1. In4 Mn1 Rh5 [P4/mmm, #123]: GGA-PBEsol bulk modulus 178 GPa